Calculated properties

Crystal; Space group; System; Functional; Remark; Result
Zr4Al3C6; R3m; -; r2SCAN; -; ΔHf -0.53 eV atom⁻¹
YbPdSb; Pnma, no. 62; -; r2SCAN; -; magnetic moment 0.00 Bohr magnetons per atom
Li2BeS2; P-4m2, no. 115; -; r2SCAN+rVV10; -; ΔHf -1.28 eV atom⁻¹
TmScS3; R-3, no. 148; -; r2SCAN; -; "area-weighted mean surface energy from the Wulff construction 0.52 J m-2; percentage area of the main crystallographic form in the equilibrium habit 51 %; equilibrium morphology flatness 2.05; elongation of the equilibrium crystal shape 1; sphericity of the Wulff shape 0.80; E_f of a 5 nm nanoparticle -2.160 eV atom⁻¹"
ScAlCO; P63mc, no. 186; -; r2SCAN+rVV10; -; "mass density 3.60 g/cm3; cohesive energy 6.59 eV atom⁻¹"
SrAl2Se4; Cccm, no. 66; -; HSE06; -; theoretical smallest direct gap 3.92 eV
CsPt2 (100); Fd-3m, no. 227; terminated at a different atomic plane; PBE; -; surface energy per unit area 0.41 J m-2
ZnMoO4·H2O; Fddd, no. 70; -; r2SCAN; -; electronic contribution to the dielectric constant from r2SCAN 2.49
NaLiTiF6; P312; (10-10) surface, against: InP; HSE06, with the vacuum from r2SCAN+rVV10; -; "HSE06 ionization potential 10.10 eV; electron affinity (EA) from the HSE06 hybrid functional 2.84 eV"
HfO2: polar orthorhombic HfO2 with 1 O, 1 Y and 2 H added, and 1 Hf removed, in charge state +1, structure d3e246; -; -; r2SCAN; -; energy relative to the starting structure -0.34 eV
rubidium hexafluorotitanate(IV); P-3m1, no. 164; -; r2SCAN+rVV10; or more; largest principal value of the conduction-band effective mass tensor 50 mₑ
TlSc2InSe4 (0001); R-3m, no. 166; -; r2SCAN+rVV10; -; IP 4.70 eV
lutetium orthothiophosphate (001); P-1, no. 2; -; r2SCAN+rVV10; -; IP 6.77 eV
KTh2C2Te2; C2/m, no. 12; -; r2SCAN+rVV10; -; magnetic moment 0.00 Bohr magnetons per atom
Ba3MgS3Cl2; P63/mcm, no. 193; -; r2SCAN+rVV10; -; "mass density 4.12 g/cm3; energy above the convex hull of competing phases 102 meV atom⁻¹; cohesive energy 4.63 eV atom⁻¹"
Ir2BeSi; Fm-3m, no. 225; -; r2SCAN; -; mean atomic volume 11.8 Å3/atom